Li5 O12 Ru4 in P2/m by DFT-r2SCAN → volume 10.4 Å³/atom
La13 Nd6 O28 in R3m by DFT-r2SCAN → bulk modulus 123 GPa